DFT results

DD-r2SCAN gives a B vacancy in cubic boron arsenide (most stable geometry for each charge state) (remark: not checked against measurements) a P_min (q = -2, EF at VBM), lowest principal value of the elastic dipole tensor Pij (P > 0 for expansion) of -8.6 eV, an intermediate principal component of the defect elastic dipole in charge state -2, Fermi energy at the valence-band maximum, positive for a defect that expands the host of 1.8 eV and a maximum principal elastic dipole, charge -2, EF − E_VBM = 0 (positive for expansion) of 2.7 eV. r²SCAN predicts that an O vacancy near the interface of amorphous SiO2 on amorphous InGaZnO4 (model 2) (3.4 Å into the amorphous InGaZnO4 from interface 2) (remark: one site in one model; a metastable level in HSE06; the glass itself may hold the carrier; includes a wider rearrangement of the stack; a lower structure may be missing; the same calculation in HSE06 missed its lab check) has a (+2/+1) charge transition level above the VBM of amorphous InGaZnO4 of 1.49 eV. HSE06 ΔSCF on r2SCAN+rVV10 geometries gives a surface O atom (bonded to Si, and to Mo of the adsorbate; 0.1 Å above the adsorbate-free surface's top heavy atom) beside the adsorbed product of the step O-MoOCl3* + H2O → O-MoOCl2(OH)* + HCl (earlier: MoOCl4 binds at O-H and loses Cl as HCl) on OH-terminated α-cristobalite SiO2(101) bearing 4.9 single Si–OH groups per square nanometer (adsorption density 0.61 nm⁻²) (remark: its lab check passed, but had no case like this; the product may have lower forms) a binding energy Eb of the oxygen 1s level with respect to the vacuum level of the surface without adsorbates (calibrated to one measured line) of 537.42 eV and an oxygen 1s core-electron binding energy shift (ΔCEBE) from the same level in the substrate of -0.53 eV. ωB97M-V/SMD//B3LYP-D4 gives the aqueous cleavage of the Si-N bond of Si(NH2)2F-NHSiH3 (a cluster model of silicon nitride) by HF2⁻ (6 further explicit waters, etchant at 1 mol/L, associative path) (remark: this method missed its lab check; probably overstates the barrier, as another protonated group would leave first; ωB97M-V's Si-N barriers are far below those from measured etch rates) a largest free energy barrier at 25 °C measured from the reactants or any preceding minimum of 57.6 kJ mol⁻¹ and a base-10 logarithm of the per-bond Eyring rate in s⁻¹ at 25 °C and an etchant concentration of 1 mol L⁻¹ of 2.7. optB88-vdW//rev-vdW-DF2 predicts that the reaction SiOC(CH3)(CHC(CH3)(O))* → acac* + Si* on Ni/Si-terminated NiSi(111) (acac: acetylacetonate) (remark: not checked against measurements; the surface itself rearranges) has a ΔrE for separately adsorbed species of -0.49 eV. ωB97M-V//ωB97X-D3(BJ) predicts that gaseous Nb(OMe)2 (name: dimethoxoniobium) has a lowest-energy spin multiplicity of 4. ωB97X-D3(BJ) gives gaseous InCl2(OtBu)⁺ (doublet, cation of: (tert-butoxo)dichloroindium) (remark: the ion is at best metastable) a Hirshfeld partial charge on indium of 0.79 e, a partial charge per Cl atom (Hirshfeld) of -0.12 e, a sum of Hirshfeld atomic charges over the tert-butoxido ligand of 0.45 e, a Hirshfeld spin density on In of 0.01, a Hirshfeld spin on each Cl of 0.01 and a net spin population on the t-butoxy moiety from Hirshfeld partitioning of 0.98. r2SCAN+rVV10 gives layered hexagonal (held flat) GaN with La on 4.17% of the cation sites (stress-free, one quasi-random Ga46La2N48 cell) (remark: not checked against measurements) a cell parameter a of 3.339 Å and a unit-cell dimension along the c axis of 4.762 Å. r2SCAN molecular dynamics predicts that one impact of a neutral 25 eV H atom on adsorbate-free Cu(111) (incident along the normal, on a line that passes 0.71 Å from Cu at the top and 1.90 Å from Cu at the top, slab at 0 K, at the moment of the greatest force on the projectile) (remark: one trajectory, not a mean; leaves out the loss to the electrons, which may be larger) has a force on the incident particle of 68.5 eV/Å and a projectile–nearest Cu distance of 0.82 Å. r²SCAN predicts that an O atom (bonded to 1 In, 1 Ga and 1 Zn; 3.50 Å from the defect) at an O vacancy (charge +2; the missing O was bonded to 3 In; nearest metals In at 2.3 Å, In at 2.5 Å, In at 2.7 Å, Ga at 3.3 Å and Ga at 3.9 Å) in non-crystalline In–Ga–Zn oxide with [In]:[Ga]:[Zn] = 1:2:1 (remark: not checked against measurements; a learned potential made the glass; without the cell's charged background, about 0.2 eV higher per unit of positive charge; with the core hole its sign may differ) has an O 1s BE shift (initial state only) vs. mean O BE of the defect-free film of -0.03 eV and an O 1s BE shift (initial state only, same atom, defective minus pristine) of -0.07 eV. r²SCAN predicts that interstitial O at the 52.2° Σ75 asymmetric GB in bcc Mo with (3 -4 0)/(2 -11 10) planes (ML-potential energy ranking 11 of 142 (1 = lowest energy), solute loading 0.67 atoms per nm²) has a minimum O-Mo distance of 2.04 Å, a Bader charge of the O solute of -1.25 e and a Voronoi cell volume of the O solute of 11.9 Å^3. scalar-relativistic r2SCAN predicts that a free pair of neutral silicon and osmium atoms (lowest state found, E_int/Vnn, with Vnn the nuclear repulsion energy) (remark: not checked against measurements; lacks spin-orbit coupling, which matters here) has a V(r)/[Z₁Z₂e²/(4πε₀r)] at a separation of 1.5 Å of 0.000765, a V(r)/[Z₁Z₂e²/(4πε₀r)] at a separation of 1.6 Å of 0.000290, a V(r)/[Z₁Z₂e²/(4πε₀r)] at a separation of 1.8 Å of -0.000301 and a V(r)/[Z₁Z₂e²/(4πε₀r)] at a separation of 2 Å of -0.000569. rev-vdW-DF2 predicts that the reaction 8 Al(CH3CH(CH2)CH3)3(g) + RuCl2(CO)3(g) → RuAl6(s) + 2 AlCl(g) + 12 CH3CH(CH3)CH3(g) + 12 CH3C(CH2)CH3(g) + 3 CO(g) (remark: this method missed its lab check, putting depositions too far uphill) has a reaction energy (electronic) of 0.60 eV, a reaction free energy at 200 °C with each gas at 1 bar of -14.49 eV, a reaction free energy at 300 °C with each gas at 1 bar of -17.44 eV and a reaction free energy at 400 °C with each gas at 1 bar of -20.34 eV. rev-vdW-DF2 predicts that an ordered monolayer of the thiol C6H6S (R-SH → RS* + H*, R = phenyl, H* on a surface anion) on bare (0001)-oriented α-Al2O3 substrate (remark: this kind of calculation missed its lab check) has a packing density with the lowest energy per molecule among 2.56, 3.41 and 5.11 of 2.56 molecules/nm². PBEsol on HSE06 geometries predicts that a Hf vacancy in monoclinic hafnia (charge -3, spin 1/2, about C1 symmetry, nucleus: Hf with 7 O at 1.95 to 2.28 Å, 4.65 Å from the atom with the most spin) (remark: this charge is never the stable one) has a N↑ − N↓ in the atom's Voronoi cell of 0.001 electrons. r2SCAN+rVV10 predicts that ZrCp(NMe2)3 adsorbed on bare Ir(111) (coverage 0.98 per nm², intact) (remark: this method missed its lab check; at best metastable, as a reacted form is lower in r2SCAN+rVV10) has an E_slab+ads − E_slab − E_ads,free of -3.48 eV. RPBE + a Boltzmann size-effect model predicts that ScNi2Ga in Fm-3m (orientation-averaged, single crystal, diffuse surface scattering (p = 0)) (remark: not checked against measurements; its bulk resistivity comes from a calculation that missed its lab check) has an electrical resistivity as a 5 nm thin film at 295 K of 30.8 μΩ·cm, an electrical resistivity as a 10 nm thin film at 295 K of 25.7 μΩ·cm, an electrical resistivity as a 20 nm thin film at 295 K of 23.3 μΩ·cm and an electrical resistivity as a 50 nm thin film at 295 K of 22.0 μΩ·cm. PBEsol ΔSCF on r2SCAN+rVV10 geometries predicts that a surface Si atom (bonded to 3 Si, and to O of the adsorbate; 2.0 Å below the adsorbate-free surface's top heavy atom) beside reacted MoO2Cl2 (turned into Cl3MoO2 (with Cl from the slab, on Si)) on chlorine-passivated Si(100)-2×1 surface with a single Cl on every dimer atom (adsorption density 0.85 nm⁻²) (remark: its lab check passed, but had no case like this; other products may be lower) has a binding energy Eb of the silicon 2p3/2 level with respect to the vacuum level of the surface without adsorbates (calibrated to one measured line) of 105.74 eV and a silicon 2p3/2 core-electron binding energy shift (ΔCEBE) from the same level in the substrate of 0.73 eV. HSE06 + transition-state theory with a kT/h prefactor predicts that ordinary oxygen site in the vicinity of the interface of amorphous Al2O3 on amorphous InGaZnO4 (0.2 Å into the amorphous InGaZnO4 from interface 1, total charge +1, reaction: O-H → H on another O, sought towards the channel's middle) (remark: one path at one site in one model; not checked against measurements) has a decadic logarithm of the ZPVE-corrected rate constant of the reverse reaction in s⁻¹ at 125 °C of 10.4 and a decadic logarithm of the ZPVE-corrected rate constant of the reverse reaction in s⁻¹ at 400 °C of 11.7. rev-vdW-DF2 gives solid Ca(C9H19N4)2 (C9H19N4 has SMILES CC(=CC(C)=NN(C)C)[N-]N(C)C) (molecular crystal, space group P21/c, 4 formula units per primitive cell) (remark: this method missed its lab check on differences between like compounds; this functional's sublimation energies depend on the pseudopotentials) a static-lattice sublimation energy of 145.3 kJ mol⁻¹, a Δ_subH at 298 K (approximated by static Δ_subE − 2RT) of 140.3 kJ mol⁻¹, a cohesive energy of the crystal relative to unrelaxed molecules of 159.0 kJ mol⁻¹ and a negative of the monomer deformation energy in the crystal (−E_def) of -13.7 kJ mol⁻¹. r2SCAN-D4/SMD//B3LYP-D4 predicts that the aqueous cleavage of the Si-O bond of SiF3-OSO2OH (a cluster model of SiO2 in sulfuric acid) by HF (with 3 extra explicit water molecules and 1 M etchant, via an associative route) (remark: this method missed its lab check; no saddle was found, so a constrained structure stands in for it) has a G(TS2) − G(separated reactants) for Si–O bond breaking with H transfer at 25 °C of -57.5 kJ mol⁻¹. r²SCAN gives an O atom (bonded to 2 Ga and 1 Zn; 3.30 Å from the defect) at interstitial H (charge +1; as a hydroxyl; nearest metals Zn at 2.4 Å, Zn at 2.5 Å, In at 2.6 Å, Ga at 2.9 Å and In at 3.0 Å) in a-InGaZnO4 (cooling rate 3 K/ps) (remark: not checked against measurements; a learned potential made the glass; includes a lasting rearrangement of the glass; without the cell's charged background, about 0.2 eV higher per unit of positive charge; with the core hole its sign may differ) an O 1s BE shift (initial state only) vs. mean O BE of the defect-free film of 0.03 eV and an O 1s BE shift (initial state only, same atom, defective minus pristine) of 0.17 eV. harmonic transition-state theory on RPBE//rev-vdW-DF2 gives the reaction Al(iPr-amd)Cl* → AlCl* + iPr-amd* on Al/Ni-terminated NiAl(110) (iPr-amd: N,N'-diisopropylacetamidinate) (remark: the saddle has no imaginary mode on a rigid slab; DFT didn't follow the whole path) a base-10 logarithm of the forward reaction rate constant in s⁻¹ at 200 °C of -6.9, a base-10 logarithm of the forward reaction rate constant in s⁻¹ at 300 °C of -3.8, a base-10 logarithm of the forward reaction rate constant in s⁻¹ at 400 °C of -1.6 and a log10 of the reverse rate constant in s⁻¹ at 300 °C, per site at unit coverages of 5.3. PBEsol predicts that r-TiO2 (rutile phase) ((111) film with the in-plane lattice parameters of RuO2, Cm symmetry, ideal rutile axes ordered a ≤ b, one domain, cell shape and volume fixed, 0 K) (remark: the same calculation in r2SCAN+rVV10 missed its lab check; its symmetry isn't settled; r2SCAN+rVV10 missed a lab check of how strain shifts anatase's soft mode; undoped rutile TiO2 comes out much too soft) has an induced OOP polarization at 1 MV/cm (dielectrically softer sense) of 35.72 μC/cm² and an ESD (1 MV/cm, field normal to film, softer sense) of 17.94 J/cm³.